{"compound": "C15 NaPt2", "system": "r2SCAN-optimized geometry", "method": "r²SCAN+SOC", "resistivity–mean free path product, constant-λ approximation [×10⁻¹⁶ Ω m²]": 13.9}
{"compound": "eta-AuSn4", "space_group": "Ccce", "system": "r2SCAN structure, axes c < a < b", "method": "LAK", "ρλ along the a axis at constant λ [×10⁻¹⁶ Ω m²]": 13.6, "ρλ along the b axis at constant λ [×10⁻¹⁶ Ω m²]": 16.2, "product of bulk resistivity and electron mean free path for current along c, with constant mean free path [×10⁻¹⁶ Ω m²]": 16.3, "constant-mean-free-path ρλ (harmonic mean over the three principal axes) [×10⁻¹⁶ Ω m²]": 15.2}
{"compound": "cubic rhenium(VI) oxide", "space_group": "Pm-3m, cubic", "system": "r2SCAN-optimized geometry", "method": "PBEsol", "resistivity–mean free path product, constant-λ approximation [×10⁻¹⁶ Ω m²]": 12.9}
{"compound": "LaI2 (lanthanum diiodide)", "space_group": "I4/mmm, tetragonal", "system": "r2SCAN-optimized geometry", "method": "LAK", "remark": "without dispersion, so weakly bound layers or chains may lie too far apart", "ρλ along the a axis at constant λ [×10⁻¹⁶ Ω m²]": 28.1, "product of bulk resistivity and electron mean free path for current along c, with constant mean free path [×10⁻¹⁶ Ω m²]": 973, "constant-mean-free-path ρλ (harmonic mean over the three principal axes) [×10⁻¹⁶ Ω m²]": 41.5}
{"compound": "C15 LaNi2", "space_group": "Fd-3m, cubic", "system": "r2SCAN-optimized geometry", "method": "LAK", "resistivity–mean free path product, constant-λ approximation [×10⁻¹⁶ Ω m²]": 16.4}
{"compound": "La3Pd4Ge4", "space_group": "Immm, orthorhombic", "system": "r2SCAN-optimized geometry with lattice parameters a < b < c", "method": "r²SCAN+SOC", "ρλ along the a axis at constant λ [×10⁻¹⁶ Ω m²]": 12.6, "ρλ along the b axis at constant λ [×10⁻¹⁶ Ω m²]": 17.6, "product of bulk resistivity and electron mean free path for current along c, with constant mean free path [×10⁻¹⁶ Ω m²]": 31.5, "constant-mean-free-path ρλ (harmonic mean over the three principal axes) [×10⁻¹⁶ Ω m²]": 17.9}
{"compound": "LaRuSi3", "space_group": "I4mm, tetragonal", "system": "r2SCAN-optimized geometry", "method": "PBEsol", "ρλ along the a axis at constant λ [×10⁻¹⁶ Ω m²]": 20.8, "product of bulk resistivity and electron mean free path for current along c, with constant mean free path [×10⁻¹⁶ Ω m²]": 12.4, "constant-mean-free-path ρλ (harmonic mean over the three principal axes) [×10⁻¹⁶ Ω m²]": 16.9}
{"compound": "SrPd3O4", "space_group": "Pm-3n, cubic", "system": "r2SCAN-optimized geometry", "method": "LAK", "remark": "it has a gap, or nearly one, in some functional, so may be no metal", "resistivity–mean free path product, constant-λ approximation [×10⁻¹⁶ Ω m²]": 134}